At the r2SCAN+rVV10 level, a loss peak (mostly the scissor of OH2 bonded to Y) in the infrared difference spectrum (after less before, reacting groups only, field normal to the surface, 20 cm-1 line width) of the step Y-O-H* + HfCl4 → Y-O-HfCl3* + HCl (earlier: YCp3 binds at O-H and loses Cp as CpH, then H2O replaces the grafted group's Cp with OH, releasing CpH (twice)) on low-cristobalite SiO2(101) (single-silanol coverage: 4.9 nm⁻²) (simulation cell of 1.6 nm²) (remark: such values missed their lab check in r2SCAN+rVV10; one OH had gained or lost an atom beforehand, which the equation doesn't show; noisy force constants; the product may have lower forms) shows a harmonic vibrational frequency of 1585 cm-1.